DFT-r2SCAN predicts that a Nb dopant on a Si site in Cr3Si-type Mo3Si (12.5% Nb doping) has a lattice parameter along the a axis of 4.914 Å, an average distance from the dopant site to its 12 nearest neighbors of 2.801 Å and a lattice volume change on a per-atom basis of 1.922 %.

r²SCAN+D3(BJ) gives orthorhombic NbMo2ReS8 (niobium molybdenum rhenium sulfide) (Pmm2) a lattice parameter along the a axis of 3.233 Å, a lattice parameter b of 11.95 Å and a cell length c of 5.558 Å.

r²SCAN+D3(BJ) gives Sb substituting for Hf (4-fold site) in HfZrS3Te (P2/m) (1 in 4) a lattice parameter along the a axis of 6.524 Å, a lattice parameter b of 3.734 Å, a cell length c of 12.59 Å, an average distance from the dopant site to its 4 nearest neighbors of 2.647 Å and a lattice volume change on a per-atom basis of 1.888 %.

DFT-r2SCAN predicts that a Mg dopant on an Al site (site 1 of 3) in rhombohedral Al7NAs6 (R3) (substituted fraction x = 1/21) has a lattice parameter along the a axis of 10.22 Å, a cell length c of 9.563 Å, a mean shortest interatomic distance from the doping site of 2.124 Å and a lattice volume change on a per-atom basis of 0.865 %.

DFT-r2SCAN predicts that a Ba dopant on a Sr site (next to 12 Al, 3 Ca and 1 Sr) in rhombohedral intermetallic Sr3CaAl8 (R3m) (substituted fraction x = 1/12) has a lattice parameter along the a axis of 5.802 Å, a cell length c of 28.42 Å, an average distance from the dopant site to its 16 nearest neighbors of 3.454 Å and a lattice volume change on a per-atom basis of 0.641 %.

DFT-r2SCAN gives Al substituting for Pt (next to 8 Pt and 4 Zn) in Pt5Pd2Zn (I4/mmm) (1 in 25) a lattice parameter along the a axis of 3.904 Å, a cell length c of 15.60 Å, an average distance from the dopant site to its 12 nearest neighbors of 2.707 Å and a lattice volume change on a per-atom basis of -0.286 %.

DFT-HSE06 gives rhombohedral Li3CuCl4 (lithium copper chloride) (R3m) a lattice parameter along the a axis of 3.872 Å, a cell length c of 37.79 Å, a density of 2.296 g/cm^3, an average nearest-neighbor distance of 2.364 Å and a shortest interatomic distance d_min of 2.353 Å.

DFT-r2SCAN predicts that P substituting for S (6-fold site) in AgBi2S3F (P21/m) (1 in 12) has a lattice parameter along the a axis of 7.439 Å, a lattice parameter b of 3.954 Å, a cell length c of 10.80 Å, an average distance from the dopant site to its 6 nearest neighbors of 2.740 Å and a lattice volume change on a per-atom basis of -0.503 %.

DFT-PBEsol predicts that GdPd2Si2 (Fmmm) has a lattice parameter along the a axis of 5.813 Å, a lattice parameter b of 5.824 Å, a cell length c of 9.921 Å, a density of 8.429 g/cm^3, an average nearest-neighbor distance of 2.534 Å and an average distance from Si to its 5 nearest neighbors of 2.419 Å.

DFT-r2SCAN gives an I dopant on a Cl site in tetragonal In2Ba3O5Cl2 (I4/mmm) (substituted fraction x = 1/4) a lattice parameter along the a axis of 4.260 Å, a cell length c of 26.95 Å, an average distance from the dopant site to its 14 nearest neighbors of 3.821 Å and a lattice volume change on a per-atom basis of 7.538 %.

DFT-r2SCAN gives a Co dopant on an Ir site in cubic intermetallic CrFe4Ir (F-43m) (substituted fraction x = 1/4) a lattice parameter along the a axis of 6.751 Å, an average distance from the dopant site to its 16 nearest neighbors of 2.823 Å and a lattice volume change on a per-atom basis of -0.840 %.

DFT-HSE06 gives tetragonal Sr2SnO4 (strontium tin oxide) (P42/ncm) a lattice parameter along the a axis of 5.780 Å and a cell length c of 12.43 Å.

DFT-PBEsol predicts that body-centered cubic Na has a lattice parameter along the a axis of 4.172 Å. Measurements on it find a = 4.291 Å (bcc, 293 K).

DFT-r2SCAN gives orthorhombic Pt3Si a lattice parameter along the a axis of 5.652 Å, a lattice parameter b of 7.569 Å and a cell length c of 5.551 Å.

DFT-PBEsol predicts that trigonal intermetallic LaCoZn (P31m) has a lattice parameter along the a axis of 6.991 Å and a cell length c of 3.900 Å.

DFT-PBEsol predicts that RhCo2 (Fd-3m) has a lattice parameter along the a axis of 6.559 Å.

DFT-r2SCAN gives tetragonal intermetallic WPt12Al3 (P4/mmm) a lattice parameter along the a axis of 3.911 Å and a cell length c of 15.63 Å.

r²SCAN+rVV10 predicts that tetragonal Cu2CrSe4 (copper chromium selenide) (P-42m) has a lattice parameter along the a axis of 5.377 Å and a cell length c of 5.410 Å.

DFT-r2SCAN predicts that orthorhombic Al2GaCuIr2Ti3 (Amm2) has a lattice parameter along the a axis of 2.987 Å, a lattice parameter b of 12.41 Å, a cell length c of 7.186 Å, a density of 8.920 g/cm^3, an average nearest-neighbor distance of 2.572 Å and a shortest interatomic distance d_min of 2.470 Å.

DFT-r2SCAN predicts that a Pt dopant on a Pd site (next to 3 Ga, 4 Pd, 3 Sc and 1 Zr) in hexagonal intermetallic ScZrPd4Ga2 (P-6m2) (substituted fraction x = 1/16) has a lattice parameter along the a axis of 4.282 Å, a cell length c of 8.573 Å, an average distance from the dopant site to its 11 nearest neighbors of 2.777 Å and a lattice volume change on a per-atom basis of 0.065 %.

DFT-r2SCAN gives Cd substituting for Cu in Au4CuSn3 (P-6m2) (1 in 4) a lattice parameter along the a axis of 4.195 Å, a cell length c of 11.41 Å, an average distance from the dopant site to its 6 nearest neighbors of 2.879 Å and a lattice volume change on a per-atom basis of 1.157 %.

DFT-HSE06 predicts that a Cd dopant on a Ni site in ilmenite TiNiO3 (R-3) (substituted fraction x = 1/8) (remark: not the ground state) has a lattice parameter along the a axis of 5.055 Å, a cell length c of 13.90 Å, an average distance from the dopant site to its 6 nearest neighbors of 2.243 Å and a lattice volume change on a per-atom basis of 2.131 %.

DFT-r2SCAN gives CoPt9Pd2 (P4/mmm) (remark: not the ground state) a lattice parameter along the a axis of 3.903 Å and a cell length c of 11.77 Å.

r²SCAN+D3(BJ) predicts that I substituting for Te (site 4 of 5) in HfSeTe (Cm) (1 in 10) has a lattice parameter along the a axis of 33.38 Å, a lattice parameter b of 3.856 Å, a cell length c of 6.590 Å, an average distance from the dopant site to its 3 nearest neighbors of 2.995 Å and a lattice volume change on a per-atom basis of -0.049 %.